Calculated properties

crystal; functional; remark; energy change on moving the defect from bulk NiSi to the boundary (negative if energetically favourable) [eV]
diffusion of the Ni self-interstitial along the (101) twin boundary in MnP-type NiSi; RPBE; not checked against measurements; -1.38